{"compound": "NbTiMoCo", "space_group": "P4mm", "method": "DFT-PBEsol", "density of states within about 0.4 eV of the Fermi energy [states/eV per atom]": 0.910}
{"compound": "Sr₂In₂Sn₃", "space_group": "C2/m", "method": "DFT-PBEsol", "ΔH_f [eV/atom]": -0.47}